[DFT (r2SCAN)] BaTiTeO6 in P-31c: rms displacement at 298 K (O, c) = 0.100 Å, rms displacement at 298 K (O, perpendicular to c) = 0.097 Å
[DFT (r2SCAN)] lanthanum lutetium oxide in Pnma: rms displacement at 298 K (O, a) = 0.091 Å, rms displacement at 298 K (O, b) = 0.101 Å, rms displacement at 298 K (O, c) = 0.091 Å
[DFT (r2SCAN)] SrCaZnAsP in Cmc2_1: rms displacement at 298 K (Zn, a) = 0.089 Å, rms displacement at 298 K (Zn, b) = 0.107 Å, rms displacement at 298 K (Zn, c) = 0.116 Å, rms displacement at 298 K (As, a) = 0.081 Å, rms displacement at 298 K (As, b) = 0.085 Å, rms displacement at 298 K (As, c) = 0.113 Å
[r2SCAN+rVV10] BaInP in Pnma: rms displacement at 298 K (Ba, a) = 0.101 Å, rms displacement at 298 K (Ba, b) = 0.103 Å, rms displacement at 298 K (Ba, c) = 0.105 Å, rms displacement at 298 K (In, a) = 0.103 Å, rms displacement at 298 K (In, b) = 0.102 Å, rms displacement at 298 K (In, c) = 0.094 Å
[r2SCAN+U] SrV4O10 in P-1: rms displacement at 298 K (Sr, a) = 0.098 Å, rms displacement at 298 K (Sr, b) = 0.089 Å, rms displacement at 298 K (Sr, c) = 0.100 Å, rms displacement at 298 K (V, a) = 0.062 Å, rms displacement at 298 K (V, b) = 0.061 Å, rms displacement at 298 K (V, c) = 0.081 Å
[r2SCAN+rVV10] CsLiHgS2 in Cmme: rms displacement at 298 K (Cs, a) = 0.165 Å, rms displacement at 298 K (Cs, b) = 0.154 Å, rms displacement at 298 K (Cs, c) = 0.169 Å, rms displacement at 298 K (Li, a) = 0.144 Å, rms displacement at 298 K (Li, b) = 0.161 Å, rms displacement at 298 K (Li, c) = 0.150 Å
[r2SCAN+U] hexagonal TlNiF3 in P63/mmc: rms displacement at 298 K (Tl, c) = 0.133 Å, rms displacement at 298 K (Tl, perpendicular to c) = 0.122 Å, rms displacement at 298 K (Ni, c) = 0.077 Å, rms displacement at 298 K (Ni, perpendicular to c) = 0.082 Å, rms displacement at 298 K (F, c) = 0.113 Å, rms displacement at 298 K (F, perpendicular to c) = 0.116 Å
[r2SCAN+rVV10] CuHg2GaTe4 in I-42m: rms displacement at 298 K (Te, c) = 0.122 Å, rms displacement at 298 K (Te, perpendicular to c) = 0.124 Å
[r2SCAN+rVV10] Ba2SrBi2 in P-3m1: rms displacement at 298 K (Ba, c) = 0.144 Å, rms displacement at 298 K (Ba, perpendicular to c) = 0.132 Å, rms displacement at 298 K (Sr, c) = 0.154 Å, rms displacement at 298 K (Sr, perpendicular to c) = 0.154 Å, rms displacement at 298 K (Bi, c) = 0.126 Å, rms displacement at 298 K (Bi, perpendicular to c) = 0.127 Å
[r2SCAN+rVV10] K2Sn2Se5 in C2/c: rms displacement at 298 K (Se, a) = 0.148 Å, rms displacement at 298 K (Se, b) = 0.133 Å, rms displacement at 298 K (Se, c) = 0.128 Å
[DFT (r2SCAN)] thortveitite (scandium disilicate) in C2/m: rms displacement at 298 K (Sc, a) = 0.063 Å, rms displacement at 298 K (Sc, b) = 0.061 Å, rms displacement at 298 K (Sc, c) = 0.068 Å, rms displacement at 298 K (Si, a) = 0.059 Å, rms displacement at 298 K (Si, b) = 0.065 Å, rms displacement at 298 K (Si, c) = 0.057 Å
[r2SCAN+U] Sr2ScMoO6 in P2_1/c: rms displacement at 298 K (Sr, a) = 0.086 Å, rms displacement at 298 K (Sr, b) = 0.091 Å, rms displacement at 298 K (Sr, c) = 0.084 Å, rms displacement at 298 K (Sc, a) = 0.061 Å, rms displacement at 298 K (Sc, b) = 0.062 Å, rms displacement at 298 K (Sc, c) = 0.061 Å
[DFT (r2SCAN)] CuTh2(PO4)3 in C2/c: rms displacement at 298 K (Cu, a) = 0.127 Å, rms displacement at 298 K (Cu, b) = 0.114 Å, rms displacement at 298 K (Cu, c) = 0.151 Å, rms displacement at 298 K (Th, a) = 0.076 Å, rms displacement at 298 K (Th, b) = 0.066 Å, rms displacement at 298 K (Th, c) = 0.072 Å
[DFT (r2SCAN)] La3ScO6 in R-3: rms displacement at 298 K (La, c) = 0.078 Å, rms displacement at 298 K (La, perpendicular to c) = 0.069 Å, rms displacement at 298 K (Sc, c) = 0.076 Å, rms displacement at 298 K (Sc, perpendicular to c) = 0.072 Å, rms displacement at 298 K (O, c) = 0.093 Å, rms displacement at 298 K (O, perpendicular to c) = 0.086 Å
[r2SCAN+rVV10] Cs2PdSb2 in Cmcm: rms displacement at 298 K (Sb, a) = 0.150 Å, rms displacement at 298 K (Sb, b) = 0.185 Å, rms displacement at 298 K (Sb, c) = 0.157 Å
[DFT (r2SCAN)] SrCaYRuO6 in Pc: rms displacement at 298 K (Y, a) = 0.065 Å, rms displacement at 298 K (Y, b) = 0.063 Å, rms displacement at 298 K (Y, c) = 0.066 Å, rms displacement at 298 K (Ru, a) = 0.054 Å, rms displacement at 298 K (Ru, b) = 0.053 Å, rms displacement at 298 K (Ru, c) = 0.055 Å
[DFT (r2SCAN)] GdCuO2 in R-3m: rms displacement at 298 K (Gd, c) = 0.115 Å, rms displacement at 298 K (Gd, perpendicular to c) = 0.064 Å, rms displacement at 298 K (Cu, c) = 0.073 Å, rms displacement at 298 K (Cu, perpendicular to c) = 0.128 Å, rms displacement at 298 K (O, c) = 0.077 Å, rms displacement at 298 K (O, perpendicular to c) = 0.089 Å
[r2SCAN+U] NiCoGaO4 in P4122: rms displacement at 298 K (Ni, c) = 0.061 Å, rms displacement at 298 K (Ni, perpendicular to c) = 0.060 Å, rms displacement at 298 K (Co, c) = 0.050 Å, rms displacement at 298 K (Co, perpendicular to c) = 0.050 Å, rms displacement at 298 K (Ga, c) = 0.059 Å, rms displacement at 298 K (Ga, perpendicular to c) = 0.058 Å
[DFT (r2SCAN)] ScGa2AlO6 in C2/c: rms displacement at 298 K (Sc, a) = 0.081 Å, rms displacement at 298 K (Sc, b) = 0.059 Å, rms displacement at 298 K (Sc, c) = 0.058 Å, rms displacement at 298 K (Ga, a) = 0.063 Å, rms displacement at 298 K (Ga, b) = 0.066 Å, rms displacement at 298 K (Ga, c) = 0.060 Å
[r2SCAN+U] CuCrSbO6 in P4_2nm: rms displacement at 298 K (Cu, c) = 0.052 Å, rms displacement at 298 K (Cu, perpendicular to c) = 0.059 Å, rms displacement at 298 K (Cr, c) = 0.050 Å, rms displacement at 298 K (Cr, perpendicular to c) = 0.058 Å, rms displacement at 298 K (Sb, c) = 0.049 Å, rms displacement at 298 K (Sb, perpendicular to c) = 0.055 Å
[DFT (r2SCAN)] Mn3AlB4 in Pmmm: rms displacement at 298 K (B, a) = 0.069 Å, rms displacement at 298 K (B, b) = 0.057 Å, rms displacement at 298 K (B, c) = 0.062 Å
[DFT (r2SCAN)] Ag2BeSnS4 in I-42m: rms displacement at 298 K (Ag, c) = 0.126 Å, rms displacement at 298 K (Ag, perpendicular to c) = 0.203 Å, rms displacement at 298 K (Be, c) = 0.118 Å, rms displacement at 298 K (Be, perpendicular to c) = 0.110 Å, rms displacement at 298 K (Sn, c) = 0.105 Å, rms displacement at 298 K (Sn, perpendicular to c) = 0.098 Å
[r2SCAN+U] InWO4 in P21/c: rms displacement at 298 K (O, a) = 0.078 Å, rms displacement at 298 K (O, b) = 0.081 Å, rms displacement at 298 K (O, c) = 0.076 Å
[r2SCAN+rVV10] BaAl2Te2Se2 in Cccm: rms displacement at 298 K (Ba, a) = 0.160 Å, rms displacement at 298 K (Ba, b) = 0.132 Å, rms displacement at 298 K (Ba, c) = 0.114 Å, rms displacement at 298 K (Al, a) = 0.096 Å, rms displacement at 298 K (Al, b) = 0.120 Å, rms displacement at 298 K (Al, c) = 0.127 Å
[DFT (r2SCAN)] ZnCoON in P4/nmm: rms displacement at 298 K (Zn, c) = 0.131 Å, rms displacement at 298 K (Zn, perpendicular to c) = 0.080 Å, rms displacement at 298 K (Co, c) = 0.079 Å, rms displacement at 298 K (Co, perpendicular to c) = 0.073 Å, rms displacement at 298 K (O, c) = 0.104 Å, rms displacement at 298 K (O, perpendicular to c) = 0.078 Å
[DFT (r2SCAN)] Ga4SnO7 in Pmn2_1: rms displacement at 298 K (Ga, a) = 0.087 Å, rms displacement at 298 K (Ga, b) = 0.086 Å, rms displacement at 298 K (Ga, c) = 0.098 Å, rms displacement at 298 K (Sn, a) = 0.098 Å, rms displacement at 298 K (Sn, b) = 0.102 Å, rms displacement at 298 K (Sn, c) = 0.100 Å
[DFT (r2SCAN)] LiYSiO4 in P2_1/c: rms displacement at 298 K (Li, a) = 0.116 Å, rms displacement at 298 K (Li, b) = 0.091 Å, rms displacement at 298 K (Li, c) = 0.124 Å, rms displacement at 298 K (Y, a) = 0.064 Å, rms displacement at 298 K (Y, b) = 0.066 Å, rms displacement at 298 K (Y, c) = 0.065 Å
[r2SCAN+rVV10] tin thiohypodiphosphate in Pc: rms displacement at 298 K (Sn, a) = 0.151 Å, rms displacement at 298 K (Sn, b) = 0.155 Å, rms displacement at 298 K (Sn, c) = 0.151 Å, rms displacement at 298 K (P, a) = 0.107 Å, rms displacement at 298 K (P, b) = 0.108 Å, rms displacement at 298 K (P, c) = 0.115 Å
[DFT (r2SCAN)] Er(SeO3)Cl in Pnma: rms displacement at 298 K (Er, a) = 0.099 Å, rms displacement at 298 K (Er, b) = 0.077 Å, rms displacement at 298 K (Er, c) = 0.081 Å, rms displacement at 298 K (Se, a) = 0.094 Å, rms displacement at 298 K (Se, b) = 0.095 Å, rms displacement at 298 K (Se, c) = 0.096 Å
[DFT (r2SCAN)] CaGd2O4 in Pnma: rms displacement at 298 K (O, a) = 0.093 Å, rms displacement at 298 K (O, b) = 0.082 Å, rms displacement at 298 K (O, c) = 0.088 Å
[r2SCAN+U] InCrF4 in C2/c: rms displacement at 298 K (F, a) = 0.123 Å, rms displacement at 298 K (F, b) = 0.116 Å, rms displacement at 298 K (F, c) = 0.118 Å
[r2SCAN+U] Nd2Co(SO4)2(TeO3)2 in P-1: rms displacement at 298 K (Te, a) = 0.083 Å, rms displacement at 298 K (Te, b) = 0.096 Å, rms displacement at 298 K (Te, c) = 0.089 Å, rms displacement at 298 K (S, a) = 0.102 Å, rms displacement at 298 K (S, b) = 0.090 Å, rms displacement at 298 K (S, c) = 0.087 Å